Calculated properties

Within PW6B95-D3(BJ)//ωB97X-D3(BJ), the encounter complex in the gas-phase protolytic reaction of Al(CH$_{3}$)$_{2}$Cl with N$_{2}$H$_{4}$ yielding Al(NH$_{2}$NH)(CH$_{3}$)$_{2}$ and HCl (singlet spin state) (remark: not checked against measurements) is found to have an enthalpy relative to the separated reactants at 298 K of -118.9 kJ/mol.
Within HSE06-D3(BJ)//r2SCAN+rVV10, the reaction benzaldehyde → benzaldehyde* (bound by its C and its O) on amorphous Al$_{2}$O$_{3}$ with 7.2 OH per 100 Å² of surface (1.11 nm² surface unit cell) (remark: not checked against measurements; one patch of a glass that a learned potential made; the product is barely a minimum; the slab has a lower form) is found to have a reaction energy with the products still adsorbed, referenced to the separated reactants of -0.38 eV.
A C atom (bonded to 3 H and C; one of 8 alike) of intact adsorbed Hf(OiPr)4 on SiO$_{2}$(101) (α-cristobalite, single SiOH: 4.9 nm⁻²) (at a coverage of 0.61/nm²) was studied in HSE06 ΔSCF on r2SCAN+rVV10 geometries (remark: its lab check passed, but had no case like this; at best metastable, as a reacted form is lower), where its carbon 1s ionisation energy referred to the adsorbate-free surface's vacuum level after calibration against a single measured line equals 289.98 eV.
the reaction Rh(CH3C(O)CHC(CH2)O)(acac)* → Rh(acac)* + CH3C(O)CHC(CH2)O* on Rh(111) precovered with 2.5 I per nm² (1.57 nm² cell, acac: acetylacetonate) was studied in harmonic transition-state theory on rev-vdW-DF2 (remark: this method missed its lab check on clean surfaces' barriers; DFT didn't follow the whole path), where its log10(k$_{f}$/s⁻¹) at 200 °C equals -0.3, its log10(k$_{f}$/s⁻¹) at 300 °C equals 2.2, its log10(k$_{f}$/s⁻¹) at 400 °C equals 4.0 and its log10 of the reverse reaction rate per site in s⁻¹ at unit coverages and 300 °C equals 5.2.
Within RPBE ΔSCF on r2SCAN+rVV10 geometries, a surface Mo atom (bonded to 2 O and 10 Mo; 1.1 Å below the surface's top heavy atom; one of 8 alike) of O-covered Mo(110) (0.50 ML, threefold sites, 2×1) is found to have a BE(Mo 3d5/2) relative to the Fermi edge with single-line experimental calibration of 228.23 eV and a Mo 3d5/2 CLS relative to the substrate component of 0.33 eV.
A nitrogen substitutional on oxygen neighboring a nitrogen substitutional on oxygen (N$_{O}$–N$_{O}$) in InGaZnO$_{4}$ in P2/m, No. 10 (Ga and Zn ordered in rows, charge +3, spin 1/2, on the O site with 2 Ga and 2 Zn at a mean 1.99 Å and the O site with 1 Ga and 3 In at a mean 2.15 Å, about Cs symmetry) was studied in DD-PBE0 on HSE06 geometries, where its spin population summed over all Ga atoms equals 0.05 electrons, its spin population summed over all In atoms equals 0.03 electrons, its spin population summed over all N atoms equals 0.79 electrons, its spin population summed over all O atoms equals 0.09 electrons and its spin population summed over all Zn atoms equals 0.03 electrons.
Within ωB97M-V//ωB97X-D3(BJ), the gas-phase reaction CH3CH2OH + cyclo[NHSiH2NHSiH2] → CH3CH2OSiH2NHSiH2NH2 (second reactant: a molecular model of a silazane ring of two Si; surface modeled: silicon nitride) is found to have a quantum tunnelling correction factor at 100 °C from the Eckart model for the highest transition state of 1.2, a quantum tunnelling correction factor at 200 °C from the Eckart model for the highest transition state of 1.1, a quantum tunnelling correction factor at 300 °C from the Eckart model for the highest transition state of 1.1 and a quantum tunnelling correction factor at 400 °C from the Eckart model for the highest transition state of 1.1.
Within r2SCAN + Boltzmann transport with a constant mean free path, Na$_{2}$PdH$_{2}$ in I4/mmm, No. 139 (r²SCAN geometry) (remark: this method missed its lab check; so anisotropic that a polycrystal's value can lie far from the mean) is found to have a 295 K ordinary Hall coeff. (low field, B along a, − for electrons, + for holes) of -125 ×10⁻¹⁰ m³/C, a 295 K low-field ordinary Hall coefficient (B along c, electrons negative, holes positive) of -17.8 ×10⁻¹⁰ m³/C and a 295 K ordinary Hall coeff. (low field, avg. over directions, − for electrons, + for holes) of -89.4 ×10⁻¹⁰ m³/C.
a single W adatom on free-standing pristine monolayer h-BN under 2% biaxial tensile strain (transition-state structure for through-plane migration across the sheet) was studied in r2SCAN+rVV10 (remark: the top is a crossing of two electronic states), where its vertical distance from the sheet midplane equals 1.04 Å, its electrons lost by W according to Bader charge analysis equals 1.10 e, its Hirshfeld magnetic moment of W equals 1.17 μ_B, its M$_{tot}$ equals 2 μ_B, its shortest W-N distance equals 1.93 Å and its shortest W-B distance equals 2.00 Å.
Within scalar-relativistic MP2, a pair of neutral V and Kr atoms in vacuum (lowest-energy spin-unrestricted solution found) (remark: unlike r2SCAN's) is found to have a net number of unpaired electrons at 1 Å of 1 and a net number of unpaired electrons at 1.4 Å of 3.
Within optB88-vdW//rev-vdW-DF2, the reaction CH3CH* → CH2CH* + H* on Si-terminated tetragonal WSi2(112) (remark: not checked against measurements; the surface itself rearranges) is found to have a reaction energy relative to isolated adsorbed species, without coadsorbate interactions of -0.05 eV.
Within r2SCAN, F-43m InP with [C_P] = 1.2×10²¹ cm⁻³ (6.25% of P sites) (neutral impurity under periodic boundary conditions, site-symmetry group -43m, cell constrained to the undoped r2SCAN+rVV10 lattice) (remark: not checked against measurements) is found to have a mean nearest-neighbour distance of carbon of 2.229 Å, a deviation of the carbon position from the ideal site of 0.00 Å and an avg. NN bond length of the replaced host atom (undoped) of 2.549 Å.
SiI3N(C(CH3)(NCH3))(CH3) adsorbed on Si-terminated MnP-type RhSi(011) (axes b < a < c) was studied in rev-vdW-DF2 (remark: a lower, chelated state may have been missed), where its zero-point energy change on adsorption (ΔZPE) equals 0.02 eV, its net atoms-in-molecules (AIM) charge of the adsorbate equals -0.25 e, its adsorption-induced work function change at a coverage of one adsorbate per 1.58 nm² equals -0.68 eV and its highest harmonic wavenumber of the adsorbate equals 3048 cm-1.
An O atom (neighbours Ga at 1.83 Å (which has 4 O), Ga at 1.95 Å (5 O), In at 2.21 Å (6 O); 3.92 Å from the defect) at an O vacancy (charge 0; the missing O was bonded to 2 In, 1 Ga and 1 Zn; nearest metals Zn at 1.5 Å, In at 1.9 Å, Ga at 2.5 Å, In at 2.6 Å and Zn at 3.1 Å) in a-In–Ga–Zn–O with cation ratio In:Ga:Zn = 2:1:2 was studied in r2SCAN ΔSCF (remark: not checked against measurements; a learned potential made the glass), where its O 1s binding energy relative to the average for oxygen in the defect-free film equals -0.13 eV.
Within r2SCAN, a free-standing 0.71 nm thick (100) film of CoSi2 in Fm-3m (5 atomic layers, both faces Si-terminated, with 7.1 F atoms/nm² adsorbed in an ordered layer on the top face, 300 K, current along [001]) (remark: not checked against measurements) is found to have a ballistic conductance divided by width (G$_{b}$/W) of 6.62 G₀/nm, a ballistic Landauer conductance per cross-sectional area G/A of 0.724 ×10¹⁵ S/m², an area-normalized ballistic conductance relative to bulk of 0.914, a σ/σ$_{bulk}$ (same constant τ) of 0.630 and a ballistic conductance normalized to the clean-film value in the same crystallographic direction of 0.824.
e + ZrClI → Cl + ZrI+ + 2e (dissociative ionization, gas phase) was studied in CCSD(T)//ωB97X-D3(BJ) (remark: not checked against measurements), where its 0 K thermochemical threshold energy equals 11.80 eV.
the gas-phase reaction Ti(SiH$_{3}$)Cl$_{3}$⁻ → Ti(SiH$_{3}$)Cl$_{2}$ + Cl⁻ was studied in ωB97M-V//ωB97X-D3(BJ) (remark: not checked against measurements; unsure, as CCSD(T) disagrees), where its fragmentation energy at 0 K equals 3.38 eV.
the Si–N bond-breaking reaction of Si(NH$_{2}$)$_{2}$(OH)-NHSiH$_{3}$ (a cluster representing silicon nitride) with HF and acetic acid in water (associative route in 1 M pre-associated etchant with 3 extra explicit solvent waters) was studied in ωB97M-V/SMD//B3LYP-D4 (remark: this method missed its lab check), where its Gibbs free energy of the reactant complex relative to the separated reactants at 25 °C equals -21.0 kJ/mol, its Gibbs free energy change at 25 °C from the separated reactants to transition state 1 (Si-F bond-forming step) equals -1.9 kJ/mol, its ΔG for forming the first intermediate, an adduct, from the separate reactants at 25 °C equals -48.2 kJ/mol, its Gibbs energy ΔG of the 2nd intermediate (addition complex) relative to the infinitely separated reactants at 25 °C equals -68.5 kJ/mol, its TS3 free energy referenced to the free reactants (Si-O bond making, 25 °C) equals -38.3 kJ/mol and its ΔG(separated reactants → adduct IM3) at 25 °C equals -59.5 kJ/mol.
Within HSE06-D3(BJ)//r2SCAN+rVV10, bis(cyclopentadienyl)dimethylhafnium adsorbed on amorphous TiO$_{2}$ with 4.1 OH per 100 Å² of surface (1.46 nm² surface unit cell) (remark: not checked against measurements; one patch of a glass that a learned potential made) is found to have an adsorption energy for molecular (undissociated) adsorption, negative if favorable of -1.37 eV.
Within CCSD(T)//ωB97X-D3(BJ), ion-pair production in the gas phase (e + BClI$_{2}$ → BI$_{2}$⁺ + Cl⁻ + e) (remark: not checked against measurements) is found to have a 0 K thermochemical threshold energy of 8.14 eV.
the dissociation of adsorbed N(CH$_{3}$)$_{3}$ into adsorbed CH$_{3}$N(CH$_{2}$)CH$_{3}$ and H on the Al/Co-terminated CoAl(110) surface was studied in r2SCAN+rVV10//rev-vdW-DF2 (remark: the same calculation in rev-vdW-DF2 missed its lab check; the slab's lower magnetic state isn't used), where its forward barrier E$_{a}$,fwd, referenced to the adsorbed reactant equals 0.46 eV and its E$_{TS}$ − E(gas-phase reactant) equals -0.51 eV.
Within r2SCAN, an O atom (bonded to 4 Zn; 2.74 Å from the defect) at an O vacancy holding one H (charge -1; as H on metal; the missing O was bonded to 4 Zn; nearest metals Zn at 1.1 Å, Zn at 1.6 Å, Zn at 2.2 Å, Zn at 3.2 Å and Zn at 3.3 Å) in a-In–Ga–Zn–O with cation ratio In:Ga:Zn = 1:1:4 (remark: such values missed their lab check; a learned potential made the glass; metals trap two of the electrons, and in HSE06 such forms are almost never as stable as charge +1; includes a lasting rearrangement of the glass) is found to have a ¹⁷O quadrupolar coupling constant C_Q of 3.31 MHz and an EFG asymmetry parameter η of 0.53.
Within r2SCAN, Li$_{2}$PtSb in F-43m, No. 216 (r²SCAN geometry) is found to have a G/A (ballistic) across (001) of 0.631 ×10¹⁵ S/m², a G/A (ballistic) across (110) of 0.638 ×10¹⁵ S/m² and a G/A (ballistic) across (111) of 0.662 ×10¹⁵ S/m².
the reaction SiCl3* → SiCl2* + Cl* on Si-terminated TaSi2(10-12) was studied in harmonic transition-state theory on RPBE//rev-vdW-DF2, where its log10(k$_{f}$/s⁻¹) at 200 °C equals 8.4, its log10(k$_{f}$/s⁻¹) at 300 °C equals 9.1, its log10(k$_{f}$/s⁻¹) at 400 °C equals 9.7 and its log10 of the reverse reaction rate per site in s⁻¹ at unit coverages and 300 °C equals 7.6.
Within scalar-relativistic r2SCAN, a pair of neutral Ar and Kr atoms in vacuum (lowest state found, a positive value means Kr is the positive end of the dipole) is found to have a μ at 1.8 Å separation of -0.90 D, a μ at 2 Å separation of -0.61 D, a μ at 2.2 Å separation of -0.40 D, a μ at 2.4 Å separation of -0.26 D, a μ at 2.6 Å separation of -0.17 D and a μ at 2.8 Å separation of -0.11 D.
ion-pair production in the gas phase (e + GeHF → GeF⁺ + H⁻ + e) was studied in ωB97M-V//ωB97X-D3(BJ) (remark: not checked against measurements), where its 0 K thermochemical threshold energy equals 9.47 eV.
Within PBEsol + Landauer transport, Al substituting for Cu at the (211) twin boundary in θ-CuAl2 (solute coverage 1.36 atoms/nm²) (remark: the same calculation in r2SCAN missed its lab check on pure metals' clean boundaries; may include another fault beside the boundary; may not be converged) is found to have an impurity-induced excess boundary resistance (resistance × area) of 0.027 fΩ m², a resistance-area product of 0.893 fΩ m², an average probability of electron reflection of 46.8 % and an area-normalized Landauer conductance of 0.5244 ×10¹⁵ S/m².
the aqueous cleavage of the P-O bond of PO(OH)2-OPO(OH)2 (a cluster model of phosphosilicate glass) by HF with H3O⁺ (associative route in 1 M pre-associated etchant with 3 extra explicit solvent waters) was studied in r2SCAN-D4/SMD//B3LYP-D4 (remark: this method missed its lab check), where its Gibbs energy of activation at 25 °C taken as the largest increase from the reactants or any preceding minimum equals 71.4 kJ/mol and its log10 k (Eyring, per bond, k in s⁻¹, 25 °C, 1 M preassociated etchant) equals 0.3.
Within HSE06 on r2SCAN+rVV10 geometries, a 5-layer stack of GaSe in AbbA CaaC AbbA CaaC AbbA stacking (stacking order: bottom → top, anions: uppercase) (remark: not checked against measurements) is found to have a CBM at Γ vs. vacuum (top surface) of -3.630 eV, a fraction of the CBM state localized on layer 1 from the bottom of 13 %, a fraction of the CBM state localized on layer 2 from the bottom of 23 %, a fraction of the CBM state localized on layer 3 from the bottom of 28 %, a fraction of the CBM state localized on layer 4 from the bottom of 23 % and a fraction of the CBM state localized on layer 5 from the bottom of 13 %.
Within optB88-vdW//r2SCAN+rVV10, the reaction O-H* + HfCl4 → O-HfCl3* + HCl at a full inhibitor layer of butylphosphonic acid (bound by BuPO3H2 + OH* → PC4H10O3* + H2O; 3.3 per nm²) on amorphous HfO2 with 6.7 OH per nm² (1.19 nm² cell) (remark: not checked against measurements; one patch of a glass that a learned potential made; the top may be a constrained point on the way into the layer) is found to have a transition-state energy relative to the separated reactants of -0.37 eV, an E$_{a}$ from the adsorbed state of 0.89 eV and an E$_{TS}$(inhibited) − E$_{TS}$(uninhibited), each at its best site of 1.12 eV.
A Zn atom (neighbours O at 1.91, 1.97, 2.07 and 2.08 Å; nearest metal Zn at 2.89 Å; 2.45 Å from the defect) at interstitial H (charge +1; as a hydroxyl; nearest metals Zn at 2.5 Å, Zn at 2.6 Å, Zn at 2.6 Å, Zn at 2.7 Å and Zn at 2.7 Å) in amorphous In-Zn oxide (In:Zn = 1:1) was studied in HSE06 ΔSCF on r2SCAN geometries (remark: not checked against measurements; a learned potential made the glass; the structure isn't a minimum in HSE06; includes a lasting rearrangement of the glass; without the cell's charged background, about 0.2 eV higher per unit of positive charge), where its Zn 2p binding energy relative to the average for zinc in the defect-free film equals 0.24 eV.
polar orthorhombic HfO$_{2}$ (space group 29) with a cation-site Sn fraction of 6.25% (stress-free, one SQS (Hf$_{30}$Sn$_{2}$O$_{64}$), homogeneous switching, polar layers become spacers and spacers become polar) was studied in r2SCAN+rVV10 (remark: this method missed its lab check; real films switch at far lower fields), where its intrinsic coercive field from the maximum slope of the switching path, forward equals 13.6 MV/cm and its E$_{c}$,int from the path's maximum slope, backward direction equals 13.6 MV/cm.